DFT results

formula  space group  system  functional  remark  result
N4Sc3Zr2(10-11) surface  R-3m  8.3 Å film  r2SCAN  -  density of states within about 0.2 eV of the Fermi energy 0.569 states/eV per atom
AgCuO4Sr2  P4/mmm  -  r2SCAN  -  ΔHf -1.84 eV/atom
Mo3S6Se2V  P-6m2  Bi(Mo) defect (site 2 of 2), 1 in 9  r2SCAN  doubtful: the moment doesn't fit the electron count, so bands are partly filled on this k-mesh  calculated energy gap between occupied and unoccupied states 0.000 eV
ordered Sn0.5Ge0.5Sb2Te4  C2/m  2D form, 1 layer  LDA  -  calculated E_gap 0.54 eV
Mo6NbW  P4/mmm  Bi(W) defect, 1 in 4  optPBE-vdW  -  density of states within about 0.4 eV of the Fermi energy 0.570 states/eV per atom
RbHS  Cmcm  neutral H interstitial, 24-atom cell, from the pure elements  HSE06  doubtful: it includes the strain energy of another functional's geometry  formation energy E_f 1.91 eV
Al2InPdRh2Zr3  Amm2  -  r2SCAN  -  cell volume per atom 17.9 Å^3/atom
MoNb4S10  R3m  neutral v(S) defect (site 1 of 10), 45-atom cell, from the pure elements  rev-vdW-DF2  doubtful: it includes the strain energy of another functional's geometry  formation energy E_f 2.73 eV
Pd5BiSe2  I4/mmm  sheet, 2 layers  r2SCAN+D3(BJ)  -  work function φ 4.82 eV
Mn4NbP2(100) surface  P4_2/mnm  10.0 Å film  PBEsol  doubtful  magnetic moment per atom 0.42 Bohr magnetons per atom
As2Ga4In3P5  Cm  neutral P(In) defect (site 3 of 3), 42-atom cell  HSE06  -  calculated energy gap between occupied and unoccupied states 0.555 eV; cell spin magnetic moment 0.000 μ_B; largest single-site spin moment (m_max) 0.000 μ_B
GaRh3(111) surface  Pm-3m  13.1 Å film  LDA  -  work function φ 5.27 eV
AuPt5(110) surface  P4/mmm  9.9 Å film  r2SCAN  -  average nearest-neighbor distance 2.752 Å; slab thickness between the outermost nuclei 8.270 Å; shortest nearest-neighbor distance 2.718 Å
Co3FeNi2(11-20) surface  P3m1  3.7 Å film  SevenNet-0 (machine-learned potential)  -  specific surface energy 2.37 J/m^2
CHf2N2Ti  P-3m1  Sn(Hf) defect, 1 in 8  PBEsol  -  density of states within about 0.4 eV of the Fermi energy 0.333 states/eV per atom
AlTi(0001) surface  R-3m  9.1 Å film  r2SCAN+D3(BJ)-ATM  -  specific surface energy 0.89 J/m^2